According to r²SCAN, RhZn3Ga (P2_13, no. 198) has a density of states at the Fermi level of 0.21 per eV per atom. According to r²SCAN+U, MnV2(PO4)3 (C2/c, no. 15) has a density of states at the Fermi level of 0.16 per eV per atom. At the r²SCAN level, CoAuTe2 (R-3m, no. 166) shows a density of states at the Fermi level of 0.27 per eV per atom. At the r²SCAN level, La2Al2Ge2C (C2/m) shows a density of states at the Fermi level of 0.10 per eV per atom. At the r²SCAN level, ZrPt9Sn2 (P4/mmm, no. 123) shows a density of states at the Fermi level of 0.27 per eV per atom. According to r²SCAN, Ca2PdIn6 (P-3m1) has a density of states at the Fermi level of 0.44 per eV per atom. At the r²SCAN level, SrMg6Ni6 (Immm, no. 71) shows a density of states at the Fermi level of 0.59 per eV per atom. At the r²SCAN level, Ba4PdIn (P2_1/m, no. 11) shows a density of states at the Fermi level of 0.93 per eV per atom. According to r²SCAN, MgAgZn3 (P21/m) has a density of states at the Fermi level of 0.29 per eV per atom. At the r²SCAN level, TiNb2Zn6 (P6/mmm, no. 191) shows a density of states at the Fermi level of 0.42 per eV per atom. According to r²SCAN, La4MgRu2 (P1) has a density of states at the Fermi level of 0.69 per eV per atom. According to r²SCAN, Ru2Rh3 (C2/m, no. 12) has a density of states at the Fermi level of 1.08 per eV per atom.